DFT results

| Formula | Symmetry | System | Method | Calculated lowest direct band-gap energy E_dir [eV] | measured |
|---|---|---|---|---|---|
| rock-salt MgSe | Fm-3m | -2.25% uniaxial strain along [111] | DFT-LDA | 2.504 | unstrained MgSe (zinc blende, F-43m): band gap 4.05 eV (300 K) |
| alpha-strontium metasilicate | - | - | hybrid DFT (HSE06) | 6.498 | - |
| Na7NbO6 | R3 | - | r2SCAN+D3(BJ)-ATM | 3.574 | - |
| IGZO (InGaZnO4) | R3m | - | evGW0@PBEsol | 3.191 | InGaZnO4 (R-3m): band gap 3.5 eV (single crystal) |
| 3R-tungsten disulfide | R3m | -2.4% [1-100] uniaxial strain, lateral dimensions fixed | DFT-LDA | 2.090 | unstrained WS2 (3R, R3m): smallest direct gap 2.06 eV (77 K, A exciton transition energy, exciton binding not added) |
| hafnium germanate (HfGeO4) | I-4m2 | - | hybrid DFT (HSE06) | 5.261 | - |
| wolframite indium tantalate | - | shear strain of +4.5% between the [100] and [010] directions | hybrid DFT (HSE06) | 5.466 | - |
| Fr2CdTe2 | Ibam | - | hybrid DFT (HSE06) | 2.422 | - |